First-principles data

DFT (r2SCAN) gives ZrGe2 (space group Cmcm) a net magnetic moment of 0.00 μB per atom.